Calculations on an isolated Os⁰–Ir⁰ atom pair (lowest-energy electronic solution found) with scalar-relativistic r2SCAN yield a HOMO energy at 1.6 Å of -3.80 eV, a HOMO energy at 1.8 Å of -4.20 eV and a HOMO energy at 2 Å of -4.91 eV.